Task: estimate the DFT-HSE06 result for interstitial Pt in wurtzite GaN (space group P63mc) (net spin 0 μB at charge +2 and 1 μB at charge +1) (remark: other motions may carry the capture; such barriers missed their lab check, and real ones can be far lower).
Answer: activation barrier for capture of an electron at charge +2, Marcus model 0.69 eV

Task: estimate the DD-r2SCAN result for C on Si's site next to Zn on Si's site in diamond cubic Si (space group Fd-3m) (net spin 2 μB at charge 0 and 1 μB at charge -1) (remark: the spin is unsure; such barriers missed their lab check, and real ones can be far lower).
Answer: activation barrier for capture of an electron at charge 0, Marcus model 0.84 eV and non-radiative hole-capture barrier by Marcus theory, starting from charge state -1 0.07 eV

Q: What does DFT-r2SCAN give for a Be_C center in diamond (carbon) (spin-polarized, total moment 1 μB at charge state -1 and 0 μB at charge state -2) (remark: the carrier changes its orbital on the way; such barriers missed their lab check, and real ones can be far lower)?
A: The non-radiative hole-capture barrier by Marcus theory, starting from charge state -2 is 2.49 eV.

Task: estimate the DFT-r2SCAN result for an Ir_Si center in 4H-silicon carbide (space group P63mc) (at the h site of Si, total magnetic moment 0 μ_B for q = +1 and 1 μ_B for q = 0) (remark: such barriers missed their lab check, and real ones can be far lower).
Answer: activation barrier for capture of an electron at charge +1, Marcus model 0.70 eV, classical hole trapping barrier from configuration-coordinate potential energy curves, defect charge 0 before capture 1.44 eV and non-radiative hole-capture barrier by Marcus theory, starting from charge state 0 1.24 eV

Q: What does DFT-r2SCAN give for Ga on P's site in zinc-blende InP (space group F-43m) (net spin 2 μB at charge +2 and 3 μB at charge +1) (remark: one charge is never the lowest (negative U); the same atoms are lower as another defect; the spin is unsure; one charge would lose its carrier to a band; from an extrapolated curve; such barriers missed their lab check, and real ones can be far lower)?
A: The activation barrier for capture of an electron at charge +2, Marcus model is 2.22 eV and the non-radiative hole-capture barrier by Marcus theory, starting from charge state +1 is 0.15 eV.

Q: What does DFT-r2SCAN give for an As_O center in beta-gallium oxide (O site with 4 Ga ligands, mean bond length 2.01 Å, net spin moment 0 μB when the charge is +3 and 1 μB when it is +2, metastable geometry at charge +2) (remark: it has rearranged away from the named sites; one charge is never the lowest (negative U); the host also self-traps holes; from an extrapolated curve; such barriers missed their lab check, and real ones can be far lower)?
A: The non-radiative hole-capture barrier by Marcus theory, starting from charge state +2 is 0.13 eV.

Q: What does DFT-r2SCAN give for a Fe_Ga center in InGaZnO4 (IGZO) (space group P2/m) (no cation disorder, net spin moment per supercell 4 μB in charge state +1 and 5 μB in charge state 0) (remark: from an extrapolated curve; such barriers missed their lab check, and real ones can be far lower)?
A: The activation barrier for capture of an electron at charge +1, Marcus model is 0.07 eV, the classical hole trapping barrier from configuration-coordinate potential energy curves, defect charge 0 before capture is 0.06 eV and the non-radiative hole-capture barrier by Marcus theory, starting from charge state 0 is 0.07 eV.

Q: What does DD-r2SCAN give for Ni on Si's site in zinc-blende SiGe (space group F-43m) (an ordered alloy, net spin 1 μB at charge +1 and 2 μB at charge 0) (remark: the same atoms are lower as another defect; the spin is unsure; other motions may carry the capture; such barriers missed their lab check, and real ones can be far lower)?
A: The non-radiative hole-capture barrier by Marcus theory, starting from charge state 0 is 0.00 eV.